Al3Pt2 (P-3m1, trigonal), unsupported nanowire of diameter 1.25 nm with its axis along [0001], made, 40 atoms per repeat, as Al24Pt16, 300 K, current along the wire by PBEsol on rescaled r²SCAN geometries (remark: not checked against measurements) => ballistic conductance 7.11 G₀, Sharvin conductance per unit cross section G_Sh/A 0.450 ×10¹⁵ S/m², ballistic conductance per area normalized to the bulk value 1.36, electrical conductivity normalized to the bulk value for the same constant relaxation time 0.667